## In1 O6 Y3 (Ia-3, #206)
G0W0 from r2SCAN, before the exciton results
theoretical band gap by G0W0, before the exciton: 4.49 eV

## Ca2 O8 Pt3 (R-3m, #166)
G0W0 from r2SCAN, before the exciton results
theoretical band gap by G0W0, before the exciton: 3.07 eV